Calculated properties

When ordered PbTe0.75S0.25 (Pm-3m) is calculated with PBE, the K0 is 41 GPa.
We ran SCAN on CuAu-type In0.5Ga0.5As and found that its calculated E_LUMO − E_HOMO is 0.153 eV.